Relaxed structures from a DFT study of atomic F adsorbed on Rh(111) precovered with 11.9 F per nm²

They can include metastable forms and reference structures, such as a clean host or a free molecule. Learned potentials proposed many of the starting structures, and made any amorphous part.

A slab (F13Rh64), relaxed in rev-vdW-DF2 with the first 32 atoms held:
77
Lattice="10.7803 0 0 -5.3901 9.336 0 0 0 22.5" pbc="T T F"
Rh 0 1.556 6
Rh 2.695 1.556 6
Rh 5.39 1.556 6
Rh 8.085 1.556 6
Rh -1.347 3.89 6
Rh 1.347 3.89 6
Rh 4.043 3.89 6
Rh 6.738 3.89 6
Rh -2.695 6.224 6
Rh 0 6.224 6
Rh 2.695 6.224 6
Rh 5.39 6.224 6
Rh -4.043 8.558 6
Rh -1.348 8.558 6
Rh 1.348 8.558 6
Rh 4.043 8.558 6
Rh 1.347 0.778 8.2
Rh 4.043 0.778 8.2
Rh 6.738 0.778 8.2
Rh 9.433 0.778 8.2
Rh 0 3.112 8.2
Rh 2.695 3.112 8.2
Rh 5.39 3.112 8.2
Rh 8.085 3.112 8.2
Rh -1.347 5.446 8.2
Rh 1.347 5.446 8.2
Rh 4.043 5.446 8.2
Rh 6.738 5.446 8.2
Rh -2.695 7.78 8.2
Rh 0 7.78 8.2
Rh 2.695 7.78 8.2
Rh 5.39 7.78 8.2
Rh 1.341 2.32 10.423
Rh 4.045 2.295 10.405
Rh 6.745 2.317 10.427
Rh 9.432 2.319 10.417
Rh 2.703 4.649 10.351
Rh 5.378 4.648 10.353
Rh -2.698 4.677 10.364
Rh -0.002 4.678 10.364
Rh -1.355 6.985 10.429
Rh 1.365 6.983 10.373
Rh 4.033 6.986 10.359
Rh 6.71 6.981 10.372
Rh -2.702 9.301 10.405
Rh 0.002 9.3 10.405
Rh 2.692 9.319 10.403
Rh 5.386 9.316 10.401
Rh -1.347 3.936 12.513
Rh 1.361 3.914 12.503
Rh 4.043 3.866 12.505
Rh 6.719 3.919 12.504
Rh 0.005 6.177 12.538
Rh 2.735 6.225 12.52
Rh 5.343 6.224 12.504
Rh -1.35 8.549 12.506
Rh -4.079 8.567 12.55
Rh 2.647 1.611 12.554
Rh 5.439 1.617 12.565
Rh -0.003 1.662 12.604
Rh 8.09 1.66 12.604
Rh -2.714 6.17 12.555
Rh 1.383 8.569 12.551
Rh 4.043 8.599 12.566
F 4.047 0.836 14.031
F 6.904 5.125 14.148
F 1.254 5.191 14.121
F -2.73 7.713 14.078
F 0.032 7.72 14.074
F 9.438 1.477 14.183
F 1.417 1.739 14.216
F 6.688 1.704 14.22
F 4.079 6.224 14.154
F 2.615 8.496 14.173
F 5.484 8.518 14.176
F 4.011 3.621 14.392
F -1.312 4.177 14.406

A slab (F13Rh64), relaxed in rev-vdW-DF2 with the first 32 atoms held:
77
Lattice="10.7803 0 0 -5.3901 9.336 0 0 0 22.5" pbc="T T F"
Rh 0 1.556 6
Rh 2.695 1.556 6
Rh 5.39 1.556 6
Rh 8.085 1.556 6
Rh -1.347 3.89 6
Rh 1.347 3.89 6
Rh 4.043 3.89 6
Rh 6.738 3.89 6
Rh -2.695 6.224 6
Rh 0 6.224 6
Rh 2.695 6.224 6
Rh 5.39 6.224 6
Rh -4.043 8.558 6
Rh -1.348 8.558 6
Rh 1.348 8.558 6
Rh 4.043 8.558 6
Rh 1.347 0.778 8.2
Rh 4.043 0.778 8.2
Rh 6.738 0.778 8.2
Rh 9.433 0.778 8.2
Rh 0 3.112 8.2
Rh 2.695 3.112 8.2
Rh 5.39 3.112 8.2
Rh 8.085 3.112 8.2
Rh -1.347 5.446 8.2
Rh 1.347 5.446 8.2
Rh 4.043 5.446 8.2
Rh 6.738 5.446 8.2
Rh -2.695 7.78 8.2
Rh 0 7.78 8.2
Rh 2.695 7.78 8.2
Rh 5.39 7.78 8.2
Rh 2.702 0.001 10.411
Rh 5.403 0.012 10.418
Rh 8.092 0.01 10.432
Rh 4.061 2.347 10.386
Rh 9.418 2.322 10.364
Rh 1.329 2.351 10.371
Rh 6.744 2.363 10.373
Rh -2.688 4.688 10.351
Rh 0.013 4.67 10.425
Rh 2.702 4.678 10.398
Rh 5.399 4.691 10.371
Rh -4.027 7.006 10.378
Rh -1.315 7.001 10.395
Rh 1.374 7.013 10.407
Rh 4.066 6.991 10.373
Rh 5.396 9.311 10.392
Rh -0.031 1.527 12.507
Rh 2.639 1.579 12.493
Rh -1.374 3.887 12.502
Rh 4.007 3.856 12.55
Rh 6.719 3.921 12.498
Rh -2.663 6.224 12.499
Rh 1.337 8.559 12.502
Rh 4.068 8.576 12.527
Rh 5.352 1.588 12.561
Rh 8.13 1.596 12.559
Rh 1.262 3.815 12.614
Rh -0.017 6.141 12.576
Rh 2.696 6.17 12.558
Rh 5.407 6.176 12.554
Rh -4 8.593 12.567
Rh -1.401 8.618 12.569
F -0.074 7.754 14.044
F 6.792 0.827 14.074
F 8.466 3.079 14.146
F 2.734 7.77 14.06
F 5.442 7.781 14.064
F 4.768 2.575 14.209
F 2.101 2.652 14.175
F 0.513 5.011 14.231
F 6.058 4.952 14.161
F 3.36 5.127 14.177
F -2.674 8.903 14.209
F -0.223 1.288 14.395
F -2.437 6.191 14.382

A slab (F13Rh64), relaxed in rev-vdW-DF2 with the first 32 atoms held:
77
Lattice="10.7803 0 0 -5.3901 9.336 0 0 0 22.5" pbc="T T F"
Rh 0 1.556 6
Rh 2.695 1.556 6
Rh 5.39 1.556 6
Rh 8.085 1.556 6
Rh -1.347 3.89 6
Rh 1.347 3.89 6
Rh 4.043 3.89 6
Rh 6.738 3.89 6
Rh -2.695 6.224 6
Rh 0 6.224 6
Rh 2.695 6.224 6
Rh 5.39 6.224 6
Rh -4.043 8.558 6
Rh -1.348 8.558 6
Rh 1.348 8.558 6
Rh 4.043 8.558 6
Rh 1.347 0.778 8.2
Rh 4.043 0.778 8.2
Rh 6.738 0.778 8.2
Rh 9.433 0.778 8.2
Rh 0 3.112 8.2
Rh 2.695 3.112 8.2
Rh 5.39 3.112 8.2
Rh 8.085 3.112 8.2
Rh -1.347 5.446 8.2
Rh 1.347 5.446 8.2
Rh 4.043 5.446 8.2
Rh 6.738 5.446 8.2
Rh -2.695 7.78 8.2
Rh 0 7.78 8.2
Rh 2.695 7.78 8.2
Rh 5.39 7.78 8.2
Rh -1.35 2.343 10.364
Rh 1.346 2.345 10.364
Rh 4.05 2.316 10.351
Rh 6.725 2.314 10.353
Rh 2.713 4.649 10.373
Rh 8.058 4.647 10.372
Rh -0.007 4.651 10.429
Rh 5.381 4.652 10.359
Rh -1.355 6.967 10.404
Rh 1.349 6.966 10.405
Rh 4.04 6.985 10.403
Rh 6.734 6.982 10.401
Rh -2.702 9.322 10.423
Rh 0.003 9.297 10.405
Rh 2.702 9.32 10.427
Rh 5.39 9.321 10.417
Rh 5.391 1.533 12.505
Rh 0.001 1.602 12.513
Rh 2.709 1.58 12.502
Rh 8.067 1.585 12.504
Rh 1.352 3.843 12.538
Rh 4.082 3.891 12.52
Rh 6.69 3.89 12.504
Rh -2.731 6.233 12.549
Rh -0.002 6.215 12.506
Rh -1.367 3.836 12.555
Rh 2.73 6.236 12.551
Rh 5.391 6.265 12.566
Rh -1.395 8.613 12.554
Rh 1.397 8.619 12.566
Rh -4.046 8.664 12.604
Rh 4.048 8.662 12.604
F 0.004 7.839 14.031
F 8.254 2.79 14.148
F 2.603 2.858 14.12
F -1.382 5.379 14.078
F 1.38 5.387 14.074
F 5.428 3.891 14.154
F 3.963 6.161 14.173
F 6.833 6.185 14.176
F 5.395 8.479 14.183
F -2.625 8.741 14.216
F 2.645 8.705 14.22
F 5.359 1.288 14.392
F 0.038 1.843 14.406

A slab (F13Rh64), relaxed in rev-vdW-DF2 with the first 32 atoms held:
77
Lattice="10.7803 0 0 -5.3901 9.336 0 0 0 22.5" pbc="T T F"
Rh 0 1.556 6
Rh 2.695 1.556 6
Rh 5.39 1.556 6
Rh 8.085 1.556 6
Rh -1.347 3.89 6
Rh 1.347 3.89 6
Rh 4.043 3.89 6
Rh 6.738 3.89 6
Rh -2.695 6.224 6
Rh 0 6.224 6
Rh 2.695 6.224 6
Rh 5.39 6.224 6
Rh -4.043 8.558 6
Rh -1.348 8.558 6
Rh 1.348 8.558 6
Rh 4.043 8.558 6
Rh 1.347 0.778 8.2
Rh 4.043 0.778 8.2
Rh 6.738 0.778 8.2
Rh 9.433 0.778 8.2
Rh 0 3.112 8.2
Rh 2.695 3.112 8.2
Rh 5.39 3.112 8.2
Rh 8.085 3.112 8.2
Rh -1.347 5.446 8.2
Rh 1.347 5.446 8.2
Rh 4.043 5.446 8.2
Rh 6.738 5.446 8.2
Rh -2.695 7.78 8.2
Rh 0 7.78 8.2
Rh 2.695 7.78 8.2
Rh 5.39 7.78 8.2
Rh 8.084 0.009 10.354
Rh 10.772 0.005 10.362
Rh 1.327 2.323 10.355
Rh 4.038 2.318 10.428
Rh 6.747 2.328 10.355
Rh 9.425 2.33 10.352
Rh -2.691 4.666 10.415
Rh -0.008 4.662 10.409
Rh 2.685 4.674 10.424
Rh 5.401 4.68 10.427
Rh -4.044 7.013 10.418
Rh -1.348 7.002 10.402
Rh 1.348 7.013 10.41
Rh 4.041 7.026 10.356
Rh -2.706 9.332 10.418
Rh 0.004 9.333 10.416
Rh 5.375 1.52 12.546
Rh -0.006 1.556 12.484
Rh 8.082 1.557 12.488
Rh 1.331 3.916 12.536
Rh 4.043 3.889 12.484
Rh 6.76 3.919 12.544
Rh -0.006 6.225 12.549
Rh 2.663 6.226 12.537
Rh 4.039 8.562 12.483
Rh 2.706 1.521 12.552
Rh -1.344 3.93 12.554
Rh -2.68 6.229 12.552
Rh 5.425 6.231 12.552
Rh -4.01 8.538 12.57
Rh -1.347 8.54 12.553
Rh 1.313 8.532 12.558
F 1.634 0.627 14.133
F 6.503 0.652 14.116
F 9.456 0.748 14.066
F 2.686 3.092 14.072
F 5.412 3.097 14.07
F 0.025 3.346 14.108
F 8.076 3.358 14.111
F 4.054 5.462 14.072
F 2.477 7.622 14.115
F 5.67 7.599 14.135
F -2.77 6.149 14.443
F 0.098 6.152 14.44
F -1.331 8.651 14.444

A slab (F13Rh64), relaxed in rev-vdW-DF2 with the first 32 atoms held:
77
Lattice="10.7803 0 0 -5.3901 9.336 0 0 0 22.5" pbc="T T F"
Rh 0 1.556 6
Rh 2.695 1.556 6
Rh 5.39 1.556 6
Rh 8.085 1.556 6
Rh -1.347 3.89 6
Rh 1.347 3.89 6
Rh 4.043 3.89 6
Rh 6.738 3.89 6
Rh -2.695 6.224 6
Rh 0 6.224 6
Rh 2.695 6.224 6
Rh 5.39 6.224 6
Rh -4.043 8.558 6
Rh -1.348 8.558 6
Rh 1.348 8.558 6
Rh 4.043 8.558 6
Rh 1.347 0.778 8.2
Rh 4.043 0.778 8.2
Rh 6.738 0.778 8.2
Rh 9.433 0.778 8.2
Rh 0 3.112 8.2
Rh 2.695 3.112 8.2
Rh 5.39 3.112 8.2
Rh 8.085 3.112 8.2
Rh -1.347 5.446 8.2
Rh 1.347 5.446 8.2
Rh 4.043 5.446 8.2
Rh 6.738 5.446 8.2
Rh -2.695 7.78 8.2
Rh 0 7.78 8.2
Rh 2.695 7.78 8.2
Rh 5.39 7.78 8.2
Rh 5.379 0.005 10.423
Rh 8.096 0.011 10.428
Rh -1.35 2.345 10.417
Rh 1.346 2.334 10.402
Rh 4.043 2.344 10.409
Rh 6.736 2.357 10.355
Rh -0.011 4.664 10.417
Rh 2.698 4.665 10.415
Rh 5.388 4.675 10.352
Rh 8.075 4.672 10.364
Rh -1.37 6.991 10.355
Rh 1.342 6.986 10.426
Rh 4.052 6.996 10.356
Rh 6.729 6.998 10.355
Rh -5.386 9.334 10.416
Rh -2.705 9.329 10.409
Rh 2.69 1.558 12.549
Rh 5.357 1.556 12.537
Rh 6.733 3.893 12.483
Rh -2.7 6.225 12.484
Rh 2.68 6.19 12.543
Rh 5.387 6.225 12.488
Rh -1.366 8.585 12.537
Rh 1.348 8.557 12.483
Rh 4.066 8.588 12.547
Rh 0.015 1.564 12.553
Rh 8.119 1.563 12.551
Rh -1.315 3.871 12.57
Rh 1.35 3.873 12.553
Rh 4.008 3.865 12.554
Rh 0.011 6.19 12.551
Rh -4.04 8.6 12.557
F 6.747 0.794 14.072
F 8.356 2.938 14.132
F 5.191 2.969 14.109
F -1.06 5.296 14.133
F 3.824 5.331 14.111
F 6.761 5.438 14.066
F -0.008 7.76 14.071
F 2.717 7.766 14.071
F -2.668 8.026 14.111
F 5.381 8.062 14.12
F -0.077 1.502 14.443
F 2.799 1.496 14.441
F 1.37 3.993 14.443
